Computed values

tetragonal AgSr2LiO4 in P4/mmm; SG4; bulk modulus: 93 GPa
Ca2MoO5 in C2; HSEsol; theoretical bandgap: 4.6 eV
orthorhombic ordered NiGe0.5Si0.5 in Pmc2_1; HSE06; electronic DOS in a window of about ±0.2 eV centered on the Fermi energy: 0.210 states/eV per atom
MgPbP2O8 in C2/m; r2SCAN; frequency of the lowest Γ-point optical mode (negative values denote imaginary frequencies): 105.9 cm⁻¹; mean phonon thermal conductivity κph at a temperature of 300 K: 6.247 W/(m K); average lattice thermal conductivity of the isotopically pure crystal at 300 K: 6.275 W/(m K)
orthorhombic Ge2As2O in Cmc2_1; SevenNet-l3i5 (machine-learned potential); frequency of the lowest Γ-point optical mode (negative values denote imaginary frequencies): 46.37 cm⁻¹
trigonal GeSi5C5Sn in P3m1; HSE06; atomic volume: 12 Å3/atom
Cs2AuCdI in P4/nmm, at 4 GPa; HSEsol+SOC; theoretical bandgap: 0.0 eV
trigonal Ni9W2Cr in P-3m1; r2SCAN; net magnetization: 0.5 Bohr magnetons per atom
chalcopyrite InAgS2 in I-42d; PET-OMat-S (machine-learned potential); maximum zone-centre vibrational frequency of the computational cell: 297.7 cm⁻¹
Cs2MoF5 in P4/mmm, -0.75% biaxial strain in the (001) plane; r²SCAN+SOC (remark: not the ground state); largest single-site spin moment (m_max): 2.560 μ_B; largest absolute orbital contribution to an atom's magnetic moment: 0.060 μ_B
tetragonal MnRb2Cl5Br in I4mm; PBEsol; shear modulus (VRH average): 7.48 GPa; VRH-averaged elastic modulus E: 18.94 GPa; elastic constant C11: 24.63 GPa; elastic constant C12: 6.35 GPa; elastic constant C13: 9.85 GPa; elastic constant C33: 20.00 GPa
KNaTa2O6 in Fm-3m; PBEsol; relative permittivity εr (electronic contribution, averaged over directions): 5.407; isotropically averaged refractive index n(λ → ∞): 2.325; double refraction (ne − no): 0.000; frequency of the lowest Γ-point optical mode (negative values denote imaginary frequencies): -29.71 cm⁻¹